Calculated properties

RPBE ΔSCF on r2SCAN+rVV10 geometries predicts that a surface W atom (bonded to 10 W, and to Ti of the adsorbate; level with the adsorbate-free surface's top heavy atom; one of 2 alike) beside the adsorbed product of the step Ti(NMe2)3* → Ti(NMe2)2* + NMe2* (earlier: Ti(NMe2)4 dissociates at its bond to NMe2) on clean (110) surface of tungsten (coverage 0.88 per nm²) (remark: its lab check passed, but had no case like this; the product may have lower forms) has a core-level W 4f7/2 binding energy (from the Fermi level, calibrated to one measured line) of 30.83 eV and a core-level W 4f7/2 binding-energy shift (relative to the substrate's own line) of -0.56 eV.